Task: estimate the MACE-MPA-0 (machine-learned potential) result for CaAu2Se2 in P-3m1 (constrained to the CaAg2Se2 lattice) (remark: without LO-TO splitting).
Answer: highest zone-center phonon frequency 150 cm⁻¹

Q: What does MACE-MPA-0+D3(BJ) (machine-learned potential) give for Ba2HfZrO6 in Fm-3m (biaxially strained by -3% in the (001) plane) (remark: without LO-TO splitting)?
A: The highest zone-center phonon frequency is 863 cm⁻¹.

Task: estimate the PET-MAD-S 1.6 (machine-learned potential) result for TiNbGaC in P63mc (remark: without LO-TO splitting).
Answer: highest zone-center phonon frequency 635 cm⁻¹

Q: What does PBEsol give for Sr2BiSbO6 in R-3 (remark: without LO-TO splitting)?
A: The highest zone-center phonon frequency is 655 cm⁻¹.